Calculated properties

Cd₂Zn₂TeS₃ [Cm] by PBEsol -> formation energy referenced to the P3m1 phases of CdZnTe₂ and CdZnS₂ 39.27 meV atom⁻¹